Task: estimate the r²SCAN result for an erbium-for-strontium substitution (ErSr) in Aurivillius-phase Ta₂Bi₂SrO₉ (Cmc2₁, no. 36).
Answer: erbium Bader net charge at a total defect charge of +1 2.24 e